PBEsol+U gives TiHf2NbO8 in C2/m a volume of 12.0 Å³ per atom.
MACE-MPA-0 (machine-learned potential) predicts that neutral Vac<sub>Cu</sub> in orthorhombic Cu1 O4 Sn3 in Pmm2, #25 (32-atom cell, μ<sub>i</sub> = μ<sub>i</sub>(pure element)) (remark: doubtful: it includes the strain energy of another functional's geometry) has a defect formation energy of 0.19 eV.
vdW-DF-C09 predicts that a neutral Te vacancy in PtSeTe in P3m1 (27-atom cell) (remark: doubtful) has a density of states within about 0.4 eV of the Fermi level of 0.414 states/eV per atom.
SevenNet-l3i5 (machine-learned potential) predicts that a (100) slab of MnP-type molybdenum monoarsenide (slab thickness = 9.1 Å) has a surface energy of 1.82 J/m².
LDA predicts that a (11-20) slab of trigonal ordered Cd<sub>0.5</sub>Hg<sub>0.5</sub>Se in P3m1, #156 (slab thickness = 8.7 Å) has a theoretical smallest direct gap of 1.022 eV.
PBE gives a (001) slab of rocksalt titanium nitride (slab thickness = 12.6 Å) a density of states within about 0.2 eV of the Fermi level of 0.355 states/eV per atom.
r2SCAN+D3(BJ) gives P<sub>S</sub> (site 1 of 3) in monoclinic ordered SnS<sub>0.75</sub>Se<sub>1.25</sub> in Pm, #6 (1 of 6 replaced) a theoretical widest gap near the Fermi level of 0.581 eV and a theoretical gap between filled and empty levels of 0.000 eV.
r2SCAN+rVV10 gives Se<sub>S</sub> (site 2 of 4) in hexagonal Nb1 S8 Sn1 W2 in P-6m2, #187 (1 of 24 replaced) a density of states within about 0.4 eV of the Fermi level of 0.217 states/eV per atom.
LDA predicts that a two-dimensional crystal of ordered GaTe<sub>0.5</sub>Se<sub>0.5</sub> (remark: doubtful) has an electron affinity of 4.32 eV.
GFN1-xTB (tight binding) gives monoclinic ordered Al<sub>0.25</sub>In<sub>0.5</sub>Ga<sub>0.25</sub>P in Pm, #6 a bulk modulus of 72 GPa.
MACE-MPA-0 (machine-learned potential) gives a (0001) slab of rhombohedral In1 O3 Sc1 in R-3, #148 (slab thickness = 9.5 Å) a surface energy of 1.31 J/m².
PBEsol gives neutral Si<sub>i</sub> in monoclinic ordered Ge<sub>0.75</sub>Si<sub>0.25</sub> in Cm, #8 (36-atom host supercell) a largest shift of a host atom of 2.400 Å.